DFT results

## AlN (0001) face with adsorbed fluorine (F/top-layer Al atomic ratio = 0.75), surface Al atom (bonded to 3 N and F; 1.8 Å below the adsorbate-free surface's top heavy atom) beside reacted AlCl3 (split into AlCl2 (on Al and F) and Cl (on Al)), coverage 1.00 per nm²
r2SCAN ΔSCF on r2SCAN+rVV10 geometries results
remark: its lab check passed, but had no case like this; the slab has an unscreened polarization field; other products may be lower
final-state (screening) contribution to the Al 2p3/2 binding energy shift from the substrate line: 0.27 eV